Calculated properties

amorphous ternary oxide containing indium and gallium in a mole ratio of 3 to 1, O atom (bonded to 2 In and 1 Ga; 3.58 Å from the defect) at interstitial H (charge -1; as a hydroxyl; nearest metals In at 2.6 Å, In at 2.8 Å, In at 2.8 Å, In at 2.9 Å and Ga at 3.0 Å) by r²SCAN (remark: not checked against measurements; a learned potential made the glass; the structure isn't a minimum in HSE06; it may ionize in a larger cell; metals trap two of the electrons, and in HSE06 such forms are almost never as stable as charge +1; includes a lasting rearrangement of the glass; without the cell's charged background, about 0.2 eV higher per unit of positive charge; with the core hole its sign may differ) -> initial-state ΔBE(O 1s) vs. the O mean in the defect-free film -0.29 eV, initial-state O 1s core-level binding energy shift relative to the same atom in the defect-free structure 0.06 eV
a-HfO2 with an OH site density of 6.7 sites/nm², reaction O-H* + Hf(MeCp)2Me2 → O-Hf(MeCp)Me2* + MeCpH (Hf(MeCp)2Me2 = dimethylbis(methylcyclopentadienyl)hafnium) at a full inhibitor layer of butanethiol (bound by BuSH + OH* → C4H9S* + H2O; 3.3 per nm²), simulation cell cross-section 1.19 nm² by rev-vdW-DF2//r²SCAN+rVV10 (remark: not checked against measurements; a surface atom is drawn up, over an unknown barrier; one patch of a glass that a learned potential made; the separated products may be too high) -> ΔE, separated reactants → separated products 1.11 eV
orthorhombic Pca2₁ ZrO2, (001) epitaxial film, in-plane biaxial strain +1% by PBEsol (remark: not checked against measurements) -> a-axis length 5.309 angstrom, b 5.101 angstrom, cell length c 5.039 angstrom
amorphous InGaZnO4 of low density (5.24 g/cm³), O atom (bonded to 2 Ga and 1 Zn; 2.74 Å from the defect) at interstitial H (charge -1; as H on metal; nearest metals Zn at 1.7 Å, Zn at 1.8 Å, Zn at 2.9 Å, In at 3.0 Å and Ga at 3.6 Å) by r²SCAN (remark: not checked against measurements; a learned potential made the glass; usually not the lowest form at this charge; includes a lasting rearrangement of the glass; without the cell's charged background, about 0.2 eV higher per unit of positive charge; with the core hole its sign may differ) -> initial-state ΔBE(O 1s) vs. the O mean in the defect-free film -0.14 eV, initial-state O 1s core-level binding energy shift relative to the same atom in the defect-free structure -0.40 eV
gas-phase reaction In(NCO)3 → In(NCO)2 + NCO by CCSD(T)//PBE0-D3(BJ) (remark: not checked against measurements) -> DH_298 (bond dissociation enthalpy) 345.2 kJ mol⁻¹
amorphous ternary oxide containing indium and gallium in a mole ratio of 1 to 1, O atom (bonded to 1 In and 2 Ga; 2.78 Å from the defect) at interstitial H (charge -1; as a hydroxyl; nearest metals Ga at 2.3 Å, In at 2.5 Å, In at 2.8 Å, In at 3.1 Å and In at 3.4 Å) by LAK on r²SCAN geometries (remark: such values missed their lab check; a learned potential made the glass; metals trap two of the electrons, and in HSE06 such forms are almost never as stable as charge +1; includes a lasting rearrangement of the glass) -> NQCC C_Q for ¹⁷O 4.32 MHz
Ti(CH3NCH2)(ads) on the mixed Si–Ti termination of C54-TiSi2(131) (unit cell edges a < b < c) by rev-vdW-DF2 (remark: this method missed its lab check) -> ΔE_f [Ti(s), CH4(g), NH3(g), H2(g) reference] 0.81 eV
amorphous multicomponent oxide with In, Ga and Zn cations in a mole ratio of 5:1:3, Zn atom (bonded to 4 O at 1.94 to 2.07 Å), non-defective cell, melt-quench realization 4 by r²SCAN (remark: such values missed their lab check; a learned potential made the glass) -> zinc-67 quadrupolar coupling C_Q 19.1 MHz, EFG tensor asymmetry 0.30
N on O's site in amorphous Ga-Zn oxide (Ga:Zn = 1:2), at an O site originally bonded to Ga at 1.92 Å, Zn at 1.96 Å, Zn at 1.99 Å, Zn at 2.09 Å by r²SCAN (remark: a learned potential made the glass; not checked against measurements, and a related check on crystals missed; a single hole may be bound too weakly; one site in one model) -> transition level ε(1+/0) measured down from the CBM 1.25 eV, transition level ε(0/1−) measured down from the CBM 1.05 eV, transition level ε(1+/0) measured from the VBM 0.09 eV, transition level ε(0/1−) measured from the VBM 0.29 eV
c-BN, substitutional nickel on the boron site (Ni_B), μ_i = μ_i(pure element) for every species by rev-vdW-DF2 with HSE06 band edges (remark: not converged with the cell's size; not checked against measurements) -> energy of defect formation with the Fermi level at the gap centre 7.35 eV, thermodynamically stable charge state at E_F = E_VBM + E_g/2 0.00 e
intermetallic Hf3Al2 (No. 136) by optB88-vdW//rev-vdW-DF2 -> E_form -0.32 eV/atom
C (Fd-3m), Nb on C's site by HSE06 -> most positive stable charge 1 e, minimum stable charge state -1 e
clean Ta(110) surface, C atom (in C2H5O; bonded to 3 H and C) of reacted EtOH (split into C2H5O (on Ta) and H (on Ta)), adsorbed at a surface density of 0.81 × 10¹⁴ per cm² by r²SCAN+rVV10 (remark: other products may be lower) -> d_C-H 1.09 angstrom, C–C bond length 1.50 angstrom, vertical position with respect to the top non-H surface atom prior to adsorption 3.5 angstrom
reaction CH3C(N)NCHO* + O* → CH3C(N)NCO* + OH* on the Cu(111) surface by rev-vdW-DF2 (remark: not checked against measurements) -> energy change of the surface reaction, each species adsorbed on its own -0.04 eV
intermetallic Cu2HfIn (No. 225), r2SCAN-relaxed structure by r²SCAN + SOC -> ballistic-limit conductance per cross-sectional area, current crossing the (001) plane 0.558 ×10¹⁵ S/m², ballistic-limit conductance per cross-sectional area, current crossing the (110) plane 0.591 ×10¹⁵ S/m², ballistic-limit conductance per cross-sectional area, current crossing the (111) plane 0.631 ×10¹⁵ S/m²
hydroxylated β-Ga2O3(010) (initially 5.8 terminal and 5.8 bridging OH/nm²) with 11.6 OH/nm² replaced by Br, reaction OH(surface) + 1/2 Br2(g) → Br(surface) + 1/2 O2(g) + 1/2 H2(g), 1.37 nm^2 surface supercell by RPBE//r²SCAN+rVV10 (remark: not checked against measurements; a rebuilt layer, which a real surface needn't reach) -> average reaction energy from zero to this coverage 1.75 eV